Simulation summary

HSE06 hybrid DFT run on stibnite (Sb2S3), Sb-site vanadium, 4c site, 5-fold coordinated by sulfur, average site–S distance 2.70 Å (remark: this method missed its lab check on levels) finished: full width at half maximum of the emission band at room temperature for hole capture at charge -1 = 0.36 eV
HSE06 hybrid DFT run on Ga3AlP4 in P-43m, vanadium (V, which isn't a vacancy) on Al's site, an ordered alloy (remark: this method missed its lab check on levels) finished: full width at half maximum of the emission band at room temperature for hole capture at charge -1 = 0.24 eV